DFT results

DFT-HSE06 run on Ce3Tl3Se2STe3 (Cm) finished: net spin moment = 0.2 μ_B/atom
DFT-HSE06 run on ilmenite-type NiMnO3, (0001) in-plane biaxial strain of -1% finished: net spin moment = 0.2 μ_B/atom; vs measured: unstrained NiMnO3 (R-3): saturation moment per atom 0.152 μB (0 K)
Stillinger-Weber (force field) run on ordered Cd0.8Zn0.2S (I-4m2, No. 119) finished: wavenumber of the lowest-lying optical phonon at the Brillouin zone centre (negative if imaginary) = 59.38 cm⁻¹
DFT-HSE06 run on ordered Cs0.5Rb0.5SnBr3 (R32, No. 155) finished: mass per unit volume = 3.962 g/cm³, average nearest-neighbour interatomic distance = 3.083 Å, unit-cell edge length a = 8.270 Å, length of lattice vector c = 19.85 Å, average distance between Cs and its 9 nearest neighbours = 3.977 Å, average distance between Rb and its 9 nearest neighbours = 3.921 Å
DFT-HSE06 run on LaLuSe3 (Pnma) finished: wavenumber of the lowest-lying optical phonon at the Brillouin zone centre (negative if imaginary) = 22.69 cm⁻¹
PET-OMAD-S (machine-learned potential) run on Cs2Sb2STe2Se (P1) finished: average volume per atom = 41 Å³ per atom
DFT-PBEsol run on Ir2LaBaGe2 (P4mm, No. 99) finished: room-temperature resistivity = 67 uOhm cm
DFT-HSE06 run on In2ScYN4 (P4mm, No. 99) finished: calculated VBM–CBM gap = 1.6 eV
DFT-PBEsol run on ZnPb3Te4 (C2/m, No. 12), lattice parameters set to Pb3CdTe4 values (remark: doubtful: the gap is so narrow that the bands may be crossed or inverted) finished: calculated VBM–CBM gap = 0.0 eV
PET-OMat-S (machine-learned potential) run on Ag2PdLiZr8 (I4/mmm, No. 139), +3% shear deformation between [100] and [001] finished: wavenumber of the lowest-lying optical phonon at the Brillouin zone centre (negative if imaginary) = 63.55 cm⁻¹
DFT-r2SCAN run on strontium hexafluorogermanate (Fm-3m, No. 225) finished: average volume per atom = 19 Å³ per atom
DFT-PBEsol run on half-Heusler BiRhHf finished: bulk modulus = 140 GPa
DFT-r2SCAN run on Mn2SrSb2 (P-3m1, No. 164) (remark: not the ground state; doubtful: it relaxed to a cell whose proportions differ from the given one's by over 8%; without LO-TO splitting) finished: highest phonon wavenumber at q = 0 (without LO–TO splitting) = 178 cm⁻¹
OFR2 run on Cu4YMg3 (P4/mmm, No. 123) finished: E_f = -0.1 eV per atom
N12-SX run on ordered In0.375Ga0.625As (P3m1, No. 156), lattice parameters set to In3Ga5Sb8 values finished: calculated VBM–CBM gap = 0.0 eV
optB88-vdW run on AlBiF6 (R-3, No. 148) finished: conduction-band effective mass = 1.01 m₀